At the PET-MAD-S 1.6 (machine-learned potential) level, a neutral N interstitial (N_i) in Ga2Al2N3As (Cm) (32-atom cell, μ_i = μ_i(pure element)) shows a formation energy of 2.1 eV.